{"formula": "double perovskite Ca₂FeSbO₆", "case": "neutral Heᵢ, 40 atoms per supercell, pure elements as reference", "xc": "SOGGA", "remark": "not the ground state; doubtful: it includes the strain energy of another functional's geometry", "formation energy E_f [eV]": 1.6}
{"formula": "Pt₃Cu₂", "sg": "P4/m", "case": "(110) slab, thickness t = 12.9 Å", "xc": "MACE-MPA-0 (machine-learned potential)", "surface energy γ [J m-2]": 1.9}
{"formula": "GdPd2Ga3", "sg": "P6/mmm", "xc": "HSE06", "second-order elastic constant C13 [GPa]": 77.25, "second-order elastic constant C33 [GPa]": 241.9, "second-order elastic constant C44 [GPa]": 61.10, "maximum site-projected spin moment [μ_B]": 7.123, "Poisson's ratio from the Hill-averaged bulk and shear moduli": 0.271, "polycrystalline longitudinal elastic wave velocity vl [km/s]": 4.716}
{"formula": "Cu6SbAsSe8", "sg": "Amm2", "xc": "mBEEF", "remark": "doubtful: it includes the strain energy of another functional's geometry", "enthalpy of formation [eV atom⁻¹]": -0.1}